{"formula": "Ni3Ge", "case": "(100) film, about 9 Å thick, with Pd for the outermost Ni", "xc": "PBEsol", "WF [eV]": 5.0}
{"formula": "PtCo5Mn6(001) surface", "sg": "#71", "case": "12.1 Å thick layer", "xc": "HISS", "remark": "doubtful: the cells may be in different spin or electronic states, so their differences needn't come from the stated change", "net magnetic moment μ [μB/atom]": 2.7}
{"formula": "MgSr2Ba", "sg": "#12", "case": "neutral Sr-on-Ba antisite defect (Sr(Ba)), cell size N_atoms = 32", "xc": "HSE06", "mean density of states in a window of roughly ±0.4 eV centred on E_F [states/eV per atom]": 0.965}
{"formula": "CrV7(100) surface", "sg": "#139", "case": "4.2 Å thick layer", "xc": "PBEsol", "calculated energy gap [eV]": 0.0}
{"formula": "Pd4ScBa2Sb3", "sg": "#115", "case": "neutral vacancy on the Sb sublattice (V(Sb)) (4-fold site), vs. pure elements, 30 atoms/cell", "xc": "r2SCAN", "formation energy [eV]": 4.0}
{"formula": "Rh8Ir(001) surface", "sg": "#139", "case": "5.7 Å thick layer", "xc": "HSE06", "mean density of states in a window of roughly ±0.2 eV centred on E_F [states/eV per atom]": 0.941}
{"formula": "SnHgNa2Se4", "sg": "#82", "case": "Ag substituting for Hg (Ag(Hg)), 1 in every 4 substituted", "xc": "HSE06", "calculated largest gap near E_F [eV]": 1.076, "calculated HOMO-LUMO gap [eV]": 0.702, "total spin moment per cell [μB]": 1, "largest local magnetic moment (spin contribution) [μB]": 0.207}
{"formula": "Mo3NbSe8", "sg": "#187", "case": "S substituting for Se (S(Se)) (site 2 of 4), 1 in every 24 substituted", "xc": "r2SCAN+D3(BJ)", "substitutional energy [eV]": -0.4}